| Formula | Space group | System | Theory | Result |
|---|---|---|---|---|
| Ni₂Pd₂Cu | Cmcm | - | EAM (force field) | transverse sound velocity vt of the polycrystalline aggregate 2.042 km s⁻¹; Debye temperature ΘD from the average sound velocity 292.1 K |
| VTlF₂(11-20) surface | R-3m | 9.8 Å slab | HSE | work function Φ 2.74 eV |